First-principles data

We ran r2SCAN meta-GGA on a Li$_{Ni}$ center in gamma-nickel orthosilicate (1 out of 8) and found that its substitution energy E$_{sub}$ is -1.16 eV. When a Cd$_{Zn}$ center in La$_{6}$CoZn$_{2}$ in P$\bar{6}$2m (1 out of 6) is calculated with WC (remark: doubtful: it includes the strain energy of another functional's geometry), the substitution energy E$_{sub}$ is -0.10 eV. When Zn substituting for Cd (site 4 of 7) in Cd7Se2Te5 in R3m (1 in 21) is calculated with DFT (PBEsol), the substitution energy E$_{sub}$ is 0.16 eV. We ran vdW-DF-cx on an I$_{Se}$ center in ordered HgS$_{0.5}$Se$_{0.25}$Te$_{0.25}$ in Pmm2 (1 out of 4) (remark: doubtful: it includes the strain energy of another functional's geometry) and found that its substitution energy E$_{sub}$ is 0.08 eV. When an Au$_{Pd}$ center (site 2 of 4) in NbPd$_{9}$Al$_{2}$ in P4/mmm (1 out of 36) is calculated with GAM (remark: doubtful: it includes the strain energy of another functional's geometry), the substitution energy E$_{sub}$ is 0.22 eV. We ran DFT (PBEsol) on a Cl$_{S}$ center in ordered ZnS$_{0.2}$Se$_{0.6}$Te$_{0.2}$ in R3m (1 out of 4) (remark: doubtful) and found that its substitution energy E$_{sub}$ is 1.24 eV. When a Cl$_{Se}$ center (site 4 of 5) in ordered Cd$_{0.2}$Hg$_{0.6}$Zn$_{0.2}$Se in Imm2 (1 out of 15) is calculated with PET-MAD-S 1.6 (machine-learned potential), the substitution energy E$_{sub}$ is -0.58 eV. We ran SevenNet-0 (machine-learned potential) on Al substituting for Zn (site 1 of 2) in CrZn6 in I4/mmm (1 in 24) and found that its substitution energy E$_{sub}$ is -0.19 eV. We ran PET-MAD-S 1.6 (machine-learned potential) on a Si$_{In}$ center in MgLaZnIn$_{2}$ in I$\bar{4}$m2 (1 out of 10) and found that its substitution energy E$_{sub}$ is -0.17 eV. When a Bi$_{Ta}$ center (3-fold site) in hexagonal perovskite Ba$_{5}$Ta$_{4}$O$_{15}$ (1 out of 4) is calculated with SevenNet-0 (machine-learned potential), the substitution energy E$_{sub}$ is 8.01 eV. We ran r2SCAN meta-GGA on Bi substituting for As in zinc-blende AlAs in F-43m (1 in 27) and found that its substitution energy E$_{sub}$ is 1.77 eV. When a Mn$_{In}$ center in indium vanadate-V (1 out of 4) is calculated with DFT-LDA (remark: doubtful: it includes the strain energy of another functional's geometry), the substitution energy E$_{sub}$ is 0.14 eV. When a Bi$_{Te}$ center in Cu$_{3}$NiTe$_{4}$ in P$\bar{4}$3m (1 out of 16) is calculated with r²SCAN+SOC (remark: doubtful: it includes the strain energy of another functional's geometry), the substitution energy E$_{sub}$ is 0.78 eV. We ran r2SCAN meta-GGA on a S$_{O}$ center (next to 2 Ir) in Y$_{2}$Ir$_{2}$O$_{7}$ (yttrium iridate) in Fd$\bar{3}$m (1 out of 28) and found that its substitution energy E$_{sub}$ is 3.10 eV. When a Mg$_{Nb}$ center in cubic Laves phase NbCo$_{2}$ (1 out of 8) is calculated with DFT (PBEsol) (remark: doubtful: the cells may be in different spin or electronic states, so their differences needn't come from the stated change), the substitution energy E$_{sub}$ is 0.62 eV. When a Ta$_{Sb}$ center (5-fold site) in stibnite antimony trisulfide (1 out of 16) is calculated with rVV10 (remark: doubtful), the substitution energy E$_{sub}$ is -0.13 eV. We ran HSE06 hybrid DFT on a Pt$_{Ti}$ center (site 1 of 2) in Ni3Ti-type TiPd$_{3}$ (1 out of 12) (remark: doubtful) and found that its substitution energy E$_{sub}$ is 2.76 eV. When a Pd$_{Au}$ center (site 1 of 3) in PtAu$_{3}$ in Pmm2 (1 out of 24) is calculated with DFT (PBEsol), the substitution energy E$_{sub}$ is -0.26 eV. When a Cl$_{Se}$ center in La$_{2}$PtSe in R$\bar{3}$m (1 out of 7) is calculated with OFR2 (remark: doubtful: it includes the strain energy of another functional's geometry), the substitution energy E$_{sub}$ is 0.23 eV. When a Sn$_{As}$ center (site 1 of 2) in In$_{3}$Ga$_{3}$P$_{4}$As$_{2}$ in P1 (1 out of 6) is calculated with DFT-LDA (remark: doubtful: it includes the strain energy of another functional's geometry), the substitution energy E$_{sub}$ is 1.65 eV. When an In$_{Ga}$ center (site 2 of 3) in Ga$_{5}$AlSb$_{6}$ in Pmm2 (1 out of 10) is calculated with PET-OMat-S (machine-learned potential), the substitution energy E$_{sub}$ is 0.16 eV. When a Sb$_{Si}$ center (site 4 of 5) in Ta$_{3}$Si$_{5}$C$_{8}$ in Pm (1 out of 10) is calculated with r2SCAN meta-GGA, the substitution energy E$_{sub}$ is 2.03 eV. We ran DFT-LDA on a Te$_{Se}$ center (site 1 of 3) in monoclinic arsenic triselenide in P2$_{1}$/c (1 out of 24) (remark: doubtful: it relaxed to a cell whose proportions differ from the given one's by over 8%) and found that its substitution energy E$_{sub}$ is 0.36 eV. When an In$_{Ni}$ center in O1-nickel dioxide (1 out of 9) is calculated with r²SCAN+D3(BJ), the substitution energy E$_{sub}$ is 0.89 eV.